Simulation summary

crystal & space group & system & experiment & functional & result \\
\hline
Na$_{3}$InZrSiO$_{4}$(PO$_{4}$)$_{2}$ & Cc & - & - & r2SCAN meta-GGA & bulk modulus 88 GPa \\
Pb3SnTe4 & P4/mmm & (001) surface & - & r2SCAN+rVV10 & surface energy 0.3 J/m2 \\
Rb$_{6}$O$_{2}$Te & P4/mmm & - & - & r2SCAN meta-GGA & shear modulus 5 GPa; Young's modulus 14 GPa \\
Ca$_{5}$Y$_{3}$S$_{8}$ & R$\bar{3}$m & - & - & r2SCAN+rVV10 & formation energy -2.4 eV/atom \\
KGaTe$_{2}$ & I$\bar{4}$2d & - & - & r2SCAN+rVV10 & density 4.30 g/cm³; energy above competing phases 51 meV/atom; cohesive energy 3.03 eV/atom \\
palmierite-type Ba$_{3}$Nb$_{2}$O$_{8}$ & - & - & - & GW (G0W0@r2SCAN) & calculated band gap 6.7 eV \\
Tl$_{2}$TeBr$_{4}$ & I4/mmm & - & - & r2SCAN+rVV10 & density 5.87 g/cm³; energy above competing phases 52 meV/atom; cohesive energy 2.54 eV/atom \\
akimotoite (MgSiO3) & R-3 & - & MgSiO3 (enstatite, Pbca): band gap = 8.8 eV (300 K, normal-incidence specular reflectance) & HSE06 hybrid DFT & calculated band gap 8.1 eV \\
BaIn6 & Cmmm & (100) surface & - & r2SCAN meta-GGA & surface energy 0.4 J/m2 \\
Sn$_{3}$Te$_{2}$S & P$\bar{3}$m1 & (10$\bar{1}$2) face & - & r2SCAN+rVV10 & surface energy 0.3 J/m2 \\
chalcopyrite MgSnP$_{2}$ & - & - & - & HSE06 hybrid DFT & calculated band gap 2.1 eV \\
CuCd2AlSe4 & Cm & - & - & r2SCAN meta-GGA & shear modulus 19 GPa; Young's modulus 51 GPa \\